Calculated properties

compound  space group  system  method  remark  e²qQ/h (⁹¹Zr) [MHz]  integrated spin magnetization in the atom's Voronoi volume [electrons]
monoclinic ZrO2  P21/c  Ge on Zr's site next to N on O's site, charge 0, spin 1/2, on the O site with 3 Zr at a mean 2.09 Å, about C1 symmetry, nucleus: Zr with 6 O at 2.03 to 2.27 Å and 1 N at 2.28 Å, 2.28 Å from the atom with the most spin  DD-PBE0 on HSE06 geometries  this charge is never the stable one  26.5  -0.004